Q: What does r2SCAN+rVV10 give for potassium hexachlorotantalate(IV) (Fm3̄m)?
A: The occupation n_3p per K atom is 6.0, the band center ε_3p − E_VBM of occupied K states is -14.68 eV, the occupation n_5d per Ta atom is 3.4, the occupation n_3p per Cl atom is 5.5 and the band center ε_3p − E_VBM of occupied Cl states is -4.65 eV.

Q: What does r2SCAN give for VCrGe (Pnma)?
A: The occupation n_4p per Ge atom is 3.2 and the centre of gravity of the occupied Ge 4p states with respect to the Fermi energy is -3.89 eV.

Task: estimate the r2SCAN result for Ba₂AgAl₃Sn₄ (P4̄m2).
Answer: occupation n_5s per Sn atom 1.4, centre of gravity of the occupied Sn 5s states with respect to the Fermi energy -7.60 eV, occupation n_5p per Sn atom 3.1 and centre of gravity of the occupied Sn 5p states with respect to the Fermi energy -2.89 eV

Task: estimate the r2SCAN result for ScMg₂Rh₄In (P4/mmm).
Answer: occupation n_3d per Sc atom 1.8, centre of gravity of the occupied Sc 3d states with respect to the Fermi energy -2.32 eV, occupation n_4d per Rh atom 8.6, centre of gravity of the occupied Rh 4d states with respect to the Fermi energy -2.05 eV, occupation n_5s per In atom 1.2 and centre of gravity of the occupied In 5s states with respect to the Fermi energy -6.29 eV

Task: estimate the r2SCAN+rVV10 result for Ba₂NiZrS₅ (Cmc2₁).
Answer: occupation n_5p per Ba atom 6.0, band center ε_5p − E_VBM of occupied Ba states -12.58 eV, occupation n_3d per Ni atom 8.4, band center ε_3d − E_VBM of occupied Ni states -2.87 eV, occupation n_4d per Zr atom 2.6 and occupation n_3p per S atom 5.0

Task: estimate the r2SCAN+U result for ZnMn11O16 (C222).
Answer: occupation n_3d per Zn atom 9.9, band center ε_3d − E_VBM of occupied Zn states -5.40 eV, occupation n_3d per Mn atom 5.0, band center ε_3d − E_VBM of occupied Mn states -3.41 eV, occupation n_2p per O atom 5.1 and band center ε_2p − E_VBM of occupied O states -3.86 eV

Task: estimate the r2SCAN+U result for Zn₂MnSbO₆ (P2₁/m).
Answer: occupation n_5p per Sb atom 1.1, band center ε_5p − E_VBM of occupied Sb states -5.86 eV, occupation n_2p per O atom 5.2 and band center ε_2p − E_VBM of occupied O states -3.58 eV

Q: What does r2SCAN give for YAg3 (Pmmn)?
A: The occupation n_4d per Y atom is 2.3, the centre of gravity of the occupied Y 4d states with respect to the Fermi energy is -2.29 eV, the occupation n_4d per Ag atom is 9.8 and the centre of gravity of the occupied Ag 4d states with respect to the Fermi energy is -5.05 eV.

Q: What does r2SCAN+rVV10 give for K₃OCl (Pnma)?
A: The occupation n_3p per K atom is 6.0, the band center ε_3p − E_VBM of occupied K states is -13.90 eV, the occupation n_2p per O atom is 5.4, the band center ε_2p − E_VBM of occupied O states is -0.44 eV, the occupation n_3p per Cl atom is 5.7 and the band center ε_3p − E_VBM of occupied Cl states is -4.38 eV.

Q: What does r2SCAN give for SRO (P6₃mc)?
A: The occupation n_4d per Ru atom is 6.0, the band center ε_4d − E_VBM of occupied Ru states is -3.98 eV, the occupation n_2p per O atom is 5.0 and the band center ε_2p − E_VBM of occupied O states is -4.26 eV.

Q: What does r2SCAN+U give for NaMoSi₂O₆ (C2/c)?
A: The occupation n_4d per Mo atom is 4.0, the band center ε_4d − E_VBM of occupied Mo states is -2.80 eV, the occupation n_3p per Si atom is 0.9, the band center ε_3p − E_VBM of occupied Si states is -5.92 eV, the occupation n_2p per O atom is 5.1 and the band center ε_2p − E_VBM of occupied O states is -4.24 eV.

Q: What does r2SCAN give for TlSc2IO8 (Cmmm)?
A: The occupation n_5p per I atom is 1.4, the band center ε_5p − E_VBM of occupied I states is -6.47 eV, the occupation n_2p per O atom is 5.0 and the band center ε_2p − E_VBM of occupied O states is -2.41 eV.

Q: What does r2SCAN give for CaYRu₂Si₂ (P4mm)?
A: The occupation n_4d per Y atom is 2.0, the centre of gravity of the occupied Y 4d states with respect to the Fermi energy is -2.45 eV, the occupation n_4d per Ru atom is 7.6, the centre of gravity of the occupied Ru 4d states with respect to the Fermi energy is -2.63 eV, the occupation n_3p per Si atom is 3.0 and the centre of gravity of the occupied Si 3p states with respect to the Fermi energy is -3.28 eV.

Task: estimate the r2SCAN+rVV10 result for C16H12CdO5 (P2/c).
Answer: occupation n_2p per O atom 4.8 and band center ε_2p − E_VBM of occupied O states -4.16 eV

Q: What does r2SCAN+rVV10 give for C3H5N5O3Zn (Cc)?
A: The occupation n_2p per N atom is 4.0, the band center ε_2p − E_VBM of occupied N states is -4.75 eV, the occupation n_1s per H atom is 0.4 and the band center ε_1s − E_VBM of occupied H states is -6.91 eV.

Q: What does r2SCAN+rVV10 give for Cs2LaYSe4 (P2/m)?
A: The occupation n_4p per Se atom is 4.9 and the band center ε_4p − E_VBM of occupied Se states is -1.24 eV.

Q: What does r2SCAN+rVV10 give for Cs₃NpSe₄ (Cmmm)?
A: The occupation n_5p per Cs atom is 6.0, the band center ε_5p − E_VBM of occupied Cs states is -8.32 eV, the occupation n_6d per Np atom is 2.4, the occupation n_5f per Np atom is 3.9, the band center ε_5f − E_VBM of occupied Np states is -1.01 eV and the occupation n_4p per Se atom is 4.7.

Task: estimate the r2SCAN result for La₂Ni₄CuSn₃ (P4̄m2).
Answer: occupation n_5d per La atom 2.2, centre of gravity of the occupied La 5d states with respect to the Fermi energy -2.36 eV, occupation n_4f per La atom 0.2, centre of gravity of the occupied La 4f states with respect to the Fermi energy -1.62 eV, occupation n_3d per Ni atom 8.9 and centre of gravity of the occupied Ni 3d states with respect to the Fermi energy -1.61 eV

Task: estimate the r2SCAN result for RbPuSbO₆ (Imma).
Answer: occupation n_5s per Sb atom 0.7, band center ε_5s − E_VBM of occupied Sb states -8.63 eV, occupation n_5p per Sb atom 1.0, band center ε_5p − E_VBM of occupied Sb states -5.29 eV, occupation n_2p per O atom 4.7 and band center ε_2p − E_VBM of occupied O states -2.91 eV

Q: What does r2SCAN give for LiGdRhSb (F-43m)?
A: The occupation n_5s per Sb atom is 1.5, the band center ε_5s − E_VBM of occupied Sb states is -9.95 eV, the occupation n_5p per Sb atom is 3.7 and the band center ε_5p − E_VBM of occupied Sb states is -3.35 eV.

Q: What does r2SCAN give for La2MgNi3Ga4 (P-4m2)?
A: The occupation n_4s per Ga atom is 1.3, the centre of gravity of the occupied Ga 4s states with respect to the Fermi energy is -6.34 eV, the occupation n_4p per Ga atom is 2.4 and the centre of gravity of the occupied Ga 4p states with respect to the Fermi energy is -2.39 eV.

Task: estimate the r2SCAN+rVV10 result for C₆H₆AgNO₂ (P2₁/c).
Answer: occupation n_4d per Ag atom 9.8, band center ε_4d − E_VBM of occupied Ag states -1.74 eV, occupation n_2p per C atom 2.6, band center ε_2p − E_VBM of occupied C states -5.38 eV, occupation n_2p per O atom 4.7 and band center ε_2p − E_VBM of occupied O states -3.85 eV

Task: estimate the r2SCAN result for YBe₃As₃ (R3̄).
Answer: occupation n_4d per Y atom 1.9, occupation n_4s per As atom 1.3, band center ε_4s − E_VBM of occupied As states -11.37 eV, occupation n_4p per As atom 3.7 and band center ε_4p − E_VBM of occupied As states -3.28 eV

Task: estimate the r2SCAN+rVV10 result for C₁₅H₁₉ClN₂Pd (P1̄).
Answer: occupation n_2p per N atom 3.4, band center ε_2p − E_VBM of occupied N states -6.03 eV, occupation n_1s per H atom 0.6, band center ε_1s − E_VBM of occupied H states -5.96 eV, occupation n_4d per Pd atom 8.8 and band center ε_4d − E_VBM of occupied Pd states -1.59 eV

Q: What does r2SCAN give for SrRuRhGe₂ (I4̄m2)?
A: The occupation n_4d per Ru atom is 7.6, the centre of gravity of the occupied Ru 4d states with respect to the Fermi energy is -2.19 eV, the occupation n_4d per Rh atom is 8.5, the centre of gravity of the occupied Rh 4d states with respect to the Fermi energy is -2.73 eV, the occupation n_4s per Ge atom is 1.5 and the centre of gravity of the occupied Ge 4s states with respect to the Fermi energy is -9.00 eV.

Task: estimate the r2SCAN result for ScPdAg₂ (F4̄3m).
Answer: occupation n_3d per Sc atom 1.7, centre of gravity of the occupied Sc 3d states with respect to the Fermi energy -2.40 eV, occupation n_4d per Pd atom 9.4, centre of gravity of the occupied Pd 4d states with respect to the Fermi energy -2.96 eV, occupation n_4d per Ag atom 9.8 and centre of gravity of the occupied Ag 4d states with respect to the Fermi energy -5.14 eV

Task: estimate the r2SCAN+rVV10 result for Rb₃Nb₂AsSe₁₁ (Cc).
Answer: occupation n_4p per Rb atom 6.0, band center ε_4p − E_VBM of occupied Rb states -10.51 eV, occupation n_4d per Nb atom 4.0, occupation n_4s per As atom 1.8, band center ε_4s − E_VBM of occupied As states -10.55 eV and occupation n_4p per As atom 3.0

Q: What does r2SCAN give for YScAu₂Sn₂ (Pm)?
A: The occupation n_5s per Sn atom is 1.5, the band center ε_5s − E_VBM of occupied Sn states is -7.78 eV, the occupation n_5p per Sn atom is 3.2 and the band center ε_5p − E_VBM of occupied Sn states is -2.76 eV.

Q: What does r2SCAN give for La5Sn2Ge (Pbam)?
A: The occupation n_5d per La atom is 2.1, the centre of gravity of the occupied La 5d states with respect to the Fermi energy is -1.49 eV, the occupation n_4f per La atom is 0.1, the centre of gravity of the occupied La 4f states with respect to the Fermi energy is -1.16 eV, the occupation n_5s per Sn atom is 1.4 and the centre of gravity of the occupied Sn 5s states with respect to the Fermi energy is -6.84 eV.

Task: estimate the r2SCAN result for ScIrPdIn (F4̄3m).
Answer: occupation n_5s per In atom 1.1, centre of gravity of the occupied In 5s states with respect to the Fermi energy -6.68 eV, occupation n_5p per In atom 2.3 and centre of gravity of the occupied In 5p states with respect to the Fermi energy -3.61 eV

Task: estimate the r2SCAN result for ZrIr₂Si₂ (I4/mmm).
Answer: occupation n_4d per Zr atom 3.0, centre of gravity of the occupied Zr 4d states with respect to the Fermi energy -2.81 eV, occupation n_5d per Ir atom 8.1, centre of gravity of the occupied Ir 5d states with respect to the Fermi energy -4.00 eV, occupation n_3p per Si atom 2.9 and centre of gravity of the occupied Si 3p states with respect to the Fermi energy -5.05 eV

Task: estimate the r2SCAN result for HfFeZn₁₁ (C2/m).
Answer: occupation n_5d per Hf atom 3.8, centre of gravity of the occupied Hf 5d states with respect to the Fermi energy -2.13 eV, occupation n_3d per Fe atom 7.0, centre of gravity of the occupied Fe 3d states with respect to the Fermi energy -2.46 eV, occupation n_3d per Zn atom 10 and centre of gravity of the occupied Zn 3d states with respect to the Fermi energy -7.86 eV